DFT results

crystal; space group; method; magnetic moment [μB/atom]
Sb3SeS3; P-1; r2SCAN+rVV10; 0.00